DFT results

At the RPBE level, Si diffusion along the symmetrical [1$\bar{1}$0] tilt boundary (Σ = 3, (111) boundary plane) in body-centred cubic Mo (remark: the same calculation in r2SCAN missed its lab check) shows a ΔE$_{sub}$ of Si relative to the most stable Si state there of 0.00 eV and a Si interstitial(cy) energy relative to the Si ground-state configuration there of 0.12 eV.